DFT results

1. amorphous SiO2 with 4.1 OH per nm², WCl5 adsorbed, 1.45 nm² cell: transition-state theory on HSE06-D3(BJ)//r²SCAN+rVV10 (remark: not checked against measurements; one patch of a glass that a learned potential made; the slab has a lower form) Arrhenius activation energy of molecular desorption (250 °C) 1.13 eV, log10 of the rate constant of molecular desorption in s⁻¹ (150 °C) 4.6, log10 of the rate constant of molecular desorption in s⁻¹ (250 °C) 7.2, log10 of the rate constant of molecular desorption in s⁻¹ (350 °C) 8.9, log10 of the rate constant of molecular desorption in s⁻¹ (450 °C) 10.1